First-principles data

MgOsB₂ (space group Pnma, no. 62) by r²SCAN → bulk elastic modulus 211 GPa
Sc4SiS2 (space group Cmcm) by r²SCAN → bulk elastic modulus 95 GPa
NbMn2Co4Al (space group P4/mmm) by r²SCAN → bulk elastic modulus 187 GPa
Pd₃SnO₈ (space group Pmn2₁, no. 31) by r²SCAN → bulk elastic modulus 204 GPa